DFT results

| Crystal | Functional | Remark | Electron injection barrier [eV] | Hole injection barrier [eV] |
|---|---|---|---|---|
| Os contact on H-terminated diamond(001) | r2SCAN with HSE06 band edges | this method failed its lab check | 4.91 | 0.39 |